ordered MoS1.5Se0.5 (Cm), two-dimensional (2D) nanosheet, 2-layer stack | rVV10 (remark: doubtful) | ionization potential: 5.79 eV
Bi1 S2 Sb3 Te4 (Cm) | r2SCAN+D3(BJ) (remark: doubtful: it includes the strain energy of another functional's geometry) | formation energy from the elements: -0.20 eV atom⁻¹
(11-20) ordered Sn0.5Ge0.5Se0.5Te0.5 surface (R3m), 4.2 Å thin film | DFT (PBE) | surface formation energy: 0.16 J/m2
ordered In0.5Ga0.3Al0.2As (Pm) | DFT (PBE) | In4AlAs5–Ga4AlAs5 mixing energy (Cm endmembers as reference): 9.397 meV per atom
(11-20) Al2 As1 In1 P2 surface (P3m1), 8.0 Å thin film | DFT-LDA | conduction band minimum below the vacuum level: 4.33 eV
(0001) Mo3 Na1 Se3 surface (P63/m), 4.5 Å thin film | MACE-MPA-0+D3(BJ) (machine-learned potential) | surface formation energy: 1.13 J/m2
Na1 S4 Sc1 Y2 (C2/m) | PET-OMat-S (machine-learned potential) | VRH shear modulus G: 44.45 GPa | polycrystalline Young's modulus (Hill): 110.8 GPa
Ni3Al (Fm-3m) | DFT (PBE) | a: 5.672 Å | ρ_calc: 7.390 g/cm3 | average nearest-neighbour interatomic distance: 2.456 Å | average distance from Ni to its 8 nearest neighbors: 2.456 Å [experiment: Ni3Al (Pm-3m): density 7.5 g/cm³]